1. Ba2YMn3O7 (Pmmm): DFT-PBEsol shear modulus 75 GPa, Young's modulus 190 GPa